Computed values

We ran HSEsol on a (100)-oriented surface of Sc6CN2 (C2/m, no. 12) (6.9 Å thick film) (remark: doubtful: it includes the strain energy of another functional's geometry) and found that its γ_surf is 1.38 J/m^2. We ran HSE06 on a (001)-oriented surface of alpha-sodium antimony disulfide (14.2 Å thick film) and found that its γ_surf is 0.18 J/m^2.